Calculated properties

Task: estimate the LAK result for In3Sb2As (P3m1) (remark: doubtful).
Answer: density of states N(E) averaged over approximately E_F ± 0.2 eV 0.012 states/eV per atom

Q: What does PBEsol give for W2Nb (P-3m1) (remark: without LO-TO splitting)?
A: The highest phonon wavenumber at q = 0 (without LO–TO splitting) is 240 cm⁻¹.